Simulation summary

crystal & space group & case & theory & remark & electron effective mass [m_e] & measured \\
\hline
39R-SiC & R3m & +4.5% biaxial strain in the (0001) plane, other dimensions held & GGA-PBEsol & - & 0.44 & unstrained SiC (phase not stated): electron mass = 0.6 m_e (mean value) \\
ordered Ge$_{0.125}$Si$_{0.875}$C & #156 & - & GLLB-SC & - & 0.36 & - \\
B$_{6}$N$_{5}$P & #146 & (0001) in-plane biaxial strain of -2.4% & revPBE & - & 0.41 & - \\
ordered MnS$_{0.5}$Te$_{0.5}$ & #6 & ε_[100] = -0.75%, uniaxial & GGA-PBEsol & doubtful: the gap is so narrow that the bands may be inverted & 2.37 & - \\
wurtzite cadmium selenide & - & - & WC & - & 0.05 & electron mass = 0.13 m_e (mean value) \\
SbScO3 & P4mm & - & rev-vdW-DF2 & - & 0.31 & - \\
GaLuO$_{3}$ & #155 & - & GGA-PBE & - & 0.30 & - \\
half-Heusler HfPtGe & - & - & GGA-PBEsol & - & 1.00 & - \\
alpha-silicon nitride & #159 & +1.5% shear, axes [1-100] and [0001] & GFN1-xTB (tight binding) & - & 0.85 & Si3N4 (amorphous): electron mass = 0.5 m_e (film, approximate value) \\
ScPb$_{2}$TaO$_{6}$ & #25 & - & DFT-LDA & - & 0.32 & - \\
SnMoO$_{5}$ & #11 & - & rev-vdW-DF2 & doubtful: the k-points may have missed a band edge, or a crossing of bands & 3.10 & - \\
Ba$_{2}$LaTaO$_{6}$ & #12 & - & GGA-PBE & doubtful & 0.78 & - \\